At the transition-state theory on HSE06-D3(BJ)//r2SCAN+rVV10 level, the reaction O-H* + RuO4 → O-RuO3(OH)* at a full inhibitor layer of (dimethylamino)trimethylsilane (bound by SiMe3(NMe2) + H* → SiC3H9* + C2H7N; 2.8 per nm²) on amorphous SiO2 with 4.1 OH per nm² (1.45 nm² cell, gas at 10 Pa) (remark: not checked against measurements; one patch of a glass that a learned potential made; the product can fall back, so it assumes a further step that takes 1 s; the slab has a lower form; with estimated vibrations) shows a log10 of the net turnover frequency in s⁻¹ at 150 °C, neglecting competing reactions of -30.5, a log10 of the net turnover frequency in s⁻¹ at 250 °C, neglecting competing reactions of -27.0 and a log10 of the net turnover frequency in s⁻¹ at 350 °C, neglecting competing reactions of -24.6.